{"formula": "4H-SiC", "sg": "P6_3mc", "case": "complex formed by sulfur incorporated on the carbon sublattice and a silicon vacancy, 4H polytype, charge +1, spin 3/2, on the hexagonal site of Si and the quasi-cubic site of C, about Cs symmetry, nucleus: Si with 4 C at 1.84 to 1.89 Å, 1.84 Å from the atom with the most spin", "xc": "HSE06", "remark": "a state with opposed spins is lower; the ground state is unsure; the isotropic part lacks core polarization", "²⁹Si HFC Axx (principal value of smallest magnitude) [MHz]": 10.7, "intermediate-magnitude principal value of the ²⁹Si hyperfine tensor [MHz]": 11.2, "²⁹Si principal hyperfine coupling constant of largest magnitude [MHz]": 11.7}
{"formula": "Si", "case": "complex formed by gold on a lattice site and sulfur on a lattice site, charge 0, spin 1/2, about Cs symmetry, nucleus: Si with 4 Si at 2.36 to 2.37 Å, 3.8 Å from the atom with the most spin, mean of 2 alike", "xc": "HSE06", "remark": "the isotropic part lacks core polarization", "²⁹Si HFC Axx (principal value of smallest magnitude) [MHz]": -21.8, "intermediate-magnitude principal value of the ²⁹Si hyperfine tensor [MHz]": -23.6, "²⁹Si principal hyperfine coupling constant of largest magnitude [MHz]": -34.6}